DFT results

compound  symmetry  theory  remark  alloy formation enthalpy from the Cmcm parent compounds KCaBr3 and KCaI3 [meV per atom]
CaKI2Br  Cmcm, no. 63  optB88-vdW  doubtful: it includes the strain energy of another functional's geometry  -3.214